Computed values

Within r2SCAN, lithium calcium gallium nitride (LiCaGaN2) (P21/c) is found to have a largest phonon frequency in the Brillouin zone of 684 cm^-1, a frequency of the highest longitudinal optical (LO) mode at the Γ point of 684 cm^-1, a DOS-weighted average phonon frequency ωav of 365 cm^-1, a Debye characteristic temperature from the first moment of the phonon spectrum of 700 K, a max. phononic bandgap width of 0 cm^-1 and an E_ZPE of 67.8 meV/atom. Within r2SCAN, magnesium cadmium zinc oxide (MgCd2ZnO4) (Imma) is found to have a largest phonon frequency in the Brillouin zone of 540 cm^-1, a frequency of the highest longitudinal optical (LO) mode at the Γ point of 540 cm^-1, a DOS-weighted average phonon frequency ωav of 271 cm^-1, a Debye characteristic temperature from the first moment of the phonon spectrum of 520 K, a max. phononic bandgap width of 0 cm^-1 and an E_ZPE of 50.4 meV/atom.